First-principles data

| Formula | Symmetry | Method | Result |
|---|---|---|---|
| La4Bi2PTe | P2/m | r²SCAN+rVV10 | unscreened plasma frequency 3.00 eV; v_F,rms 6.15 ×10⁵ m/s; interconnect figure of merit ρλ 33.8 ×10⁻¹⁶ Ω m²; minimum plasma frequency 2.90 eV; plasma frequency along the direction where it is highest 3.07 eV; product of resistivity and electron mean free path along the most favourable axis 32.2 ×10⁻¹⁶ Ω m² |
| PdPt5 | P4/mmm | r2SCAN meta-GGA | unscreened plasma frequency 7.52 eV; v_F,rms 4.37 ×10⁵ m/s; interconnect figure of merit ρλ 4.60 ×10⁻¹⁶ Ω m²; minimum plasma frequency 7.27 eV; plasma frequency along the direction where it is highest 7.64 eV; product of resistivity and electron mean free path along the most favourable axis 4.45 ×10⁻¹⁶ Ω m² |
| La7Sb | Fm-3m, cubic | r2SCAN meta-GGA | unscreened plasma frequency 3.06 eV; v_F,rms 3.84 ×10⁵ m/s; interconnect figure of merit ρλ 21.6 ×10⁻¹⁶ Ω m² |
| ZrIrGa4 | Cmcm, orthorhombic | r2SCAN meta-GGA | unscreened plasma frequency 3.85 eV; v_F,rms 5.54 ×10⁵ m/s; interconnect figure of merit ρλ 19.6 ×10⁻¹⁶ Ω m²; minimum plasma frequency 2.84 eV; plasma frequency along the direction where it is highest 4.54 eV; product of resistivity and electron mean free path along the most favourable axis 14.8 ×10⁻¹⁶ Ω m² |
| ZrTi4Ir5 | P4/mmm, tetragonal | r2SCAN meta-GGA | unscreened plasma frequency 4.38 eV; v_F,rms 3.97 ×10⁵ m/s; interconnect figure of merit ρλ 11.5 ×10⁻¹⁶ Ω m²; minimum plasma frequency 4.15 eV; plasma frequency along the direction where it is highest 4.49 eV; product of resistivity and electron mean free path along the most favourable axis 10.9 ×10⁻¹⁶ Ω m² |
| ScTa2Al4 | I4/mmm, tetragonal | r2SCAN meta-GGA | unscreened plasma frequency 3.91 eV; v_F,rms 5.49 ×10⁵ m/s; interconnect figure of merit ρλ 18.2 ×10⁻¹⁶ Ω m²; minimum plasma frequency 3.82 eV; plasma frequency along the direction where it is highest 4.10 eV; product of resistivity and electron mean free path along the most favourable axis 17.1 ×10⁻¹⁶ Ω m² |
| Ac2MnCrO6 | Cmmm | r²SCAN+U | unscreened plasma frequency 0.65 eV; v_F,rms 2.12 ×10⁵ m/s; interconnect figure of merit ρλ 267 ×10⁻¹⁶ Ω m²; minimum plasma frequency 0.51 eV; plasma frequency along the direction where it is highest 0.81 eV; product of resistivity and electron mean free path along the most favourable axis 168 ×10⁻¹⁶ Ω m² |
| NiPt2Sn4 | C2/m | r2SCAN meta-GGA | unscreened plasma frequency 5.28 eV; v_F,rms 7.01 ×10⁵ m/s; interconnect figure of merit ρλ 13.2 ×10⁻¹⁶ Ω m²; minimum plasma frequency 4.33 eV; plasma frequency along the direction where it is highest 6.36 eV; product of resistivity and electron mean free path along the most favourable axis 9.79 ×10⁻¹⁶ Ω m² |
| Sc6Sb3AsSe2 | C2/m | r2SCAN meta-GGA | unscreened plasma frequency 3.69 eV; v_F,rms 5.82 ×10⁵ m/s; interconnect figure of merit ρλ 21.3 ×10⁻¹⁶ Ω m²; minimum plasma frequency 3.54 eV; plasma frequency along the direction where it is highest 3.77 eV; product of resistivity and electron mean free path along the most favourable axis 20.4 ×10⁻¹⁶ Ω m² |
| Ba2CaAuO6 | Fm-3m, cubic | r2SCAN meta-GGA | unscreened plasma frequency 1.28 eV; v_F,rms 1.03 ×10⁵ m/s; interconnect figure of merit ρλ 32.8 ×10⁻¹⁶ Ω m²; spin polarization of the current -100 % |
| Rb3Pa2PuTe6 | C2/m, monoclinic | r²SCAN+rVV10 | unscreened plasma frequency 0.52 eV; v_F,rms 1.06 ×10⁵ m/s; interconnect figure of merit ρλ 248 ×10⁻¹⁶ Ω m²; minimum plasma frequency 0.35 eV; plasma frequency along the direction where it is highest 0.59 eV; product of resistivity and electron mean free path along the most favourable axis 190 ×10⁻¹⁶ Ω m² |
| Y6BiSb5 | C2/m | r²SCAN+rVV10 | unscreened plasma frequency 2.19 eV; v_F,rms 6.98 ×10⁵ m/s; interconnect figure of merit ρλ 72.7 ×10⁻¹⁶ Ω m²; minimum plasma frequency 2.18 eV; plasma frequency along the direction where it is highest 2.21 eV; product of resistivity and electron mean free path along the most favourable axis 71.4 ×10⁻¹⁶ Ω m² |
| V8Os | I4/mmm, tetragonal | r2SCAN meta-GGA | unscreened plasma frequency 5.71 eV; v_F,rms 3.65 ×10⁵ m/s; interconnect figure of merit ρλ 6.08 ×10⁻¹⁶ Ω m²; minimum plasma frequency 5.02 eV; plasma frequency along the direction where it is highest 6.88 eV; product of resistivity and electron mean free path along the most favourable axis 4.00 ×10⁻¹⁶ Ω m² |
| La2Mn2Ni15 | R-3m, rhombohedral | r2SCAN meta-GGA | unscreened plasma frequency 2.78 eV; v_F,rms 2.31 ×10⁵ m/s; interconnect figure of merit ρλ 18.9 ×10⁻¹⁶ Ω m²; minimum plasma frequency 2.73 eV; plasma frequency along the direction where it is highest 2.87 eV; product of resistivity and electron mean free path along the most favourable axis 16.8 ×10⁻¹⁶ Ω m² |
| Na4Pu3HfS8 | R-3m | r2SCAN meta-GGA | unscreened plasma frequency 0.56 eV; v_F,rms 0.72 ×10⁵ m/s; interconnect figure of merit ρλ 136 ×10⁻¹⁶ Ω m²; minimum plasma frequency 0.28 eV; plasma frequency along the direction where it is highest 0.65 eV; product of resistivity and electron mean free path along the most favourable axis 99.5 ×10⁻¹⁶ Ω m² |
| V5Mo5Cr2 | C2/m, monoclinic | r2SCAN meta-GGA | unscreened plasma frequency 4.72 eV; v_F,rms 4.30 ×10⁵ m/s; interconnect figure of merit ρλ 10.4 ×10⁻¹⁶ Ω m²; minimum plasma frequency 4.14 eV; plasma frequency along the direction where it is highest 5.14 eV; product of resistivity and electron mean free path along the most favourable axis 9.21 ×10⁻¹⁶ Ω m² |
| Sc2Ir5ZnB2 | P4/mbm | r2SCAN meta-GGA | unscreened plasma frequency 3.02 eV; v_F,rms 3.84 ×10⁵ m/s; interconnect figure of merit ρλ 23.4 ×10⁻¹⁶ Ω m²; minimum plasma frequency 2.50 eV; plasma frequency along the direction where it is highest 3.85 eV; product of resistivity and electron mean free path along the most favourable axis 17.3 ×10⁻¹⁶ Ω m² |
| Sr2Au3Zn4Bi | P-4m2, tetragonal | r2SCAN meta-GGA | unscreened plasma frequency 3.93 eV; v_F,rms 6.01 ×10⁵ m/s; interconnect figure of merit ρλ 22.1 ×10⁻¹⁶ Ω m²; minimum plasma frequency 1.63 eV; plasma frequency along the direction where it is highest 4.68 eV; product of resistivity and electron mean free path along the most favourable axis 15.9 ×10⁻¹⁶ Ω m² |
| Y5Ir2Ag2 | Cmce, orthorhombic | r2SCAN meta-GGA | unscreened plasma frequency 2.43 eV; v_F,rms 2.54 ×10⁵ m/s; interconnect figure of merit ρλ 22.9 ×10⁻¹⁶ Ω m²; minimum plasma frequency 2.09 eV; plasma frequency along the direction where it is highest 2.86 eV; product of resistivity and electron mean free path along the most favourable axis 18.1 ×10⁻¹⁶ Ω m² |
| Y6IrSi2 | P-62m, hexagonal | r2SCAN meta-GGA | unscreened plasma frequency 1.94 eV; v_F,rms 2.56 ×10⁵ m/s; interconnect figure of merit ρλ 36.1 ×10⁻¹⁶ Ω m²; minimum plasma frequency 1.67 eV; plasma frequency along the direction where it is highest 2.39 eV; product of resistivity and electron mean free path along the most favourable axis 24.7 ×10⁻¹⁶ Ω m² |
| Ca4Ni2CuC5 | C2/m, monoclinic | r2SCAN meta-GGA | unscreened plasma frequency 2.33 eV; v_F,rms 4.32 ×10⁵ m/s; interconnect figure of merit ρλ 41.3 ×10⁻¹⁶ Ω m²; minimum plasma frequency 1.63 eV; plasma frequency along the direction where it is highest 2.99 eV; product of resistivity and electron mean free path along the most favourable axis 27.7 ×10⁻¹⁶ Ω m² |
| TiPd5Au2 | I4/mmm, tetragonal | r2SCAN meta-GGA | unscreened plasma frequency 3.35 eV; v_F,rms 3.95 ×10⁵ m/s; interconnect figure of merit ρλ 22.2 ×10⁻¹⁶ Ω m²; minimum plasma frequency 3.26 eV; plasma frequency along the direction where it is highest 3.53 eV; product of resistivity and electron mean free path along the most favourable axis 21.5 ×10⁻¹⁶ Ω m² |
| BiNbSe | C2/m | r2SCAN meta-GGA | unscreened plasma frequency 3.40 eV; v_F,rms 5.55 ×10⁵ m/s; interconnect figure of merit ρλ 24.6 ×10⁻¹⁶ Ω m²; minimum plasma frequency 1.96 eV; plasma frequency along the direction where it is highest 4.13 eV; product of resistivity and electron mean free path along the most favourable axis 18.7 ×10⁻¹⁶ Ω m² |
| YMg2Ag2Sn2 | R-3m | r2SCAN meta-GGA | unscreened plasma frequency 4.41 eV; v_F,rms 7.82 ×10⁵ m/s; interconnect figure of merit ρλ 21.8 ×10⁻¹⁶ Ω m²; minimum plasma frequency 4.36 eV; plasma frequency along the direction where it is highest 4.43 eV; product of resistivity and electron mean free path along the most favourable axis 20.5 ×10⁻¹⁶ Ω m² |
| Sr3Rh7B2 | R-3m, rhombohedral | r2SCAN meta-GGA | unscreened plasma frequency 3.63 eV; v_F,rms 3.84 ×10⁵ m/s; interconnect figure of merit ρλ 15.1 ×10⁻¹⁶ Ω m²; minimum plasma frequency 3.01 eV; plasma frequency along the direction where it is highest 4.63 eV; product of resistivity and electron mean free path along the most favourable axis 9.36 ×10⁻¹⁶ Ω m² |
| Hg5Tl2Te | Cm, monoclinic | r2SCAN meta-GGA | unscreened plasma frequency 1.22 eV; v_F,rms 4.80 ×10⁵ m/s; interconnect figure of merit ρλ 173 ×10⁻¹⁶ Ω m²; minimum plasma frequency 0.95 eV; plasma frequency along the direction where it is highest 1.53 eV; product of resistivity and electron mean free path along the most favourable axis 117 ×10⁻¹⁶ Ω m² |
| BaSrPt2As2 | P-3m1, trigonal | r²SCAN+rVV10 | unscreened plasma frequency 4.62 eV; v_F,rms 5.18 ×10⁵ m/s; interconnect figure of merit ρλ 15.2 ×10⁻¹⁶ Ω m²; minimum plasma frequency 1.35 eV; plasma frequency along the direction where it is highest 5.58 eV; product of resistivity and electron mean free path along the most favourable axis 11.0 ×10⁻¹⁶ Ω m² |
| CaGa3Ge | Cm, monoclinic | r2SCAN meta-GGA | unscreened plasma frequency 4.65 eV; v_F,rms 8.85 ×10⁵ m/s; interconnect figure of merit ρλ 21.5 ×10⁻¹⁶ Ω m²; minimum plasma frequency 3.05 eV; plasma frequency along the direction where it is highest 6.55 eV; product of resistivity and electron mean free path along the most favourable axis 11.9 ×10⁻¹⁶ Ω m² |
| Nb2Fe3Al | P6_3/mmc, hexagonal | r2SCAN meta-GGA | unscreened plasma frequency 2.27 eV; v_F,rms 1.79 ×10⁵ m/s; interconnect figure of merit ρλ 19.3 ×10⁻¹⁶ Ω m²; minimum plasma frequency 2.12 eV; plasma frequency along the direction where it is highest 2.54 eV; product of resistivity and electron mean free path along the most favourable axis 14.7 ×10⁻¹⁶ Ω m² |
| Ag4Ga2Al3 | P3m1, trigonal | r2SCAN meta-GGA | unscreened plasma frequency 7.28 eV; v_F,rms 10.7 ×10⁵ m/s; interconnect figure of merit ρλ 10.6 ×10⁻¹⁶ Ω m²; minimum plasma frequency 6.47 eV; plasma frequency along the direction where it is highest 7.65 eV; product of resistivity and electron mean free path along the most favourable axis 9.69 ×10⁻¹⁶ Ω m² |
| Ni2GeSi | Pmn21 | r2SCAN meta-GGA | unscreened plasma frequency 5.27 eV; v_F,rms 7.13 ×10⁵ m/s; interconnect figure of merit ρλ 13.1 ×10⁻¹⁶ Ω m²; minimum plasma frequency 4.94 eV; plasma frequency along the direction where it is highest 5.43 eV; product of resistivity and electron mean free path along the most favourable axis 11.4 ×10⁻¹⁶ Ω m² |
| Ca6Rh2Ag | Immm, orthorhombic | r2SCAN meta-GGA | unscreened plasma frequency 2.44 eV; v_F,rms 3.59 ×10⁵ m/s; interconnect figure of merit ρλ 31.6 ×10⁻¹⁶ Ω m²; minimum plasma frequency 2.25 eV; plasma frequency along the direction where it is highest 2.61 eV; product of resistivity and electron mean free path along the most favourable axis 28.2 ×10⁻¹⁶ Ω m² |